r2SCAN run on non-crystalline InGaZnO4 formed by cooling at 270 kelvin per picosecond, O atom (bonded to 2 In and 1 Ga; 3.05 Å from the defect) at an O vacancy holding one H (charge +1; as H on metal; the missing O was bonded to 1 In, 1 Ga and 1 Zn; nearest metals Ga at 1.8 Å, Zn at 1.9 Å, In at 2.2 Å, Zn at 3.2 Å and Ga at 3.2 Å) (remark: not checked against measurements; a learned potential made the glass; without the cell's charged background, about 0.2 eV higher per unit of positive charge; with the core hole its sign may differ) finished: initial-state O 1s core-level binding energy shift relative to the O average in the defect-free film = -0.04 eV, defect-induced initial-state shift in the O 1s binding energy of the same atom = 0.16 eV
unimolecular rate theory on CCSD(T)//PBE0-D3(BJ) run on gaseous CF3C(O)CCOH, 10 Pa in N2 carrier gas at 100 Pa (remark: the same calculation in ωB97M-V missed its lab check on main-group rates; faster routes may be missing) finished: upper-limit log10 k_tot (k_tot in s⁻¹), single-step unimolecular dissociation, all channels, 100 °C = -24.0, upper-limit log10 k_tot (k_tot in s⁻¹), single-step unimolecular dissociation, all channels, 200 °C = -14.9, upper-limit log10 k_tot (k_tot in s⁻¹), single-step unimolecular dissociation, all channels, 300 °C = -8.9, upper-limit log10 k_tot (k_tot in s⁻¹), single-step unimolecular dissociation, all channels, 400 °C = -4.7, temperature giving an upper bound of 0.01 s⁻¹ on the total first-order rate constant for one-step unimolecular decomposition = 490 °C